Simulation summary

cubic diamond (C), aluminum–vacancy complex (Al_C–V_C), charge -1, spin 1, about D3d symmetry, nucleus: Al with 6 C at 2.02 Å, part of the defect, 2.02 Å from the atom with the most spin; HSE06 hybrid DFT (remark: the isotropic part lacks core polarization); isotropic ²⁷Al HFCC -84.1 MHz; ²⁷Al anisotropic hyperfine constant b (A∥ = a + 2b) 1.62 MHz
cubic ordered Ga0.25Al0.75P (space group P-43m), platinum interstitial (Pt_i), atomically ordered alloy; DD-RSH-CAM (remark: a lower state may be missing; spin-orbit coupling matters here, and is left out; less sure for a partly filled d or f shell; a charge may not be stable; this method missed its lab check); charge-state transition level (2+/1+) referenced to the VBM 0.15 eV; charge-state transition level (2+/1+) under the CBM 2.31 eV
gold (100) surface, bare before adsorption, with 11.9 × 10¹⁴ Cl atoms/cm² adsorbed, removal of one surface atom as AuCl(g), 1.34 nm² slab cell; RPBE//r2SCAN+rVV10 (remark: not checked against measurements; a rebuilt layer, which a real surface needn't reach; an upper bound); E_rem, lowest value among the sites found, any ligands sourced from the surface 0.77 eV
amorphous mixed oxide of indium, gallium and zinc in the atomic proportions 1:4:1, O atom (bonded to 3 Ga; 3.25 Å from the defect) at interstitial H (charge +1; as a hydroxyl; nearest metals Ga at 2.5 Å, Ga at 2.6 Å, Ga at 2.6 Å, Ga at 3.1 Å and Ga at 3.2 Å); r2SCAN meta-GGA (remark: such values missed their lab check; a learned potential made the glass); oxygen-17 quadrupolar coupling C_Q 6.26 MHz; ηQ 0.31